{"compound": "oxygen interstitial near the heterointerface of an amorphous HfO2 film on amorphous In3GaZn2O8", "system": "0.5 Å into the amorphous In3GaZn2O8 from interface 2, bonded to 1 Hf + 1 O + 2 Zn at charge 0, bonded to 2 Hf + 1 Zn at charge -2", "method": "hybrid DFT (HSE06)", "remark": "one site in one model; shallow levels aren't counted; includes a wider rearrangement of the stack; the defect moves or rebonds away from this site", "equilibrium trap charge state with E_F at E_v of a-In3GaZn2O8 [e]": 0.00, "stable charge state with the Fermi level at the conduction band minimum of a-In3GaZn2O8 [e]": -2}